We ran DFT-PBEsol on the (10-10) surface of MgLa3Zn4 in R-3m (5.8 Å film) and found that its density of states within about 0.2 eV of the Fermi level is 0.932 states/eV per atom.